Calculated properties

r²SCAN+rVV10 with HSE06 band edges run on pyrite CuS2 (100)/rhombohedral Al2O3 (0001) (remark: this method failed a lab check: a barrier's change between two metals on one substrate) finished: φ_Bn = 7.01 eV, φ_Bp = 1.19 eV